Calculated properties

PET-OMAD-S (machine-learned potential) run on Y5Se4S in I4/mmm finished: heat of formation = -1.9 eV per atom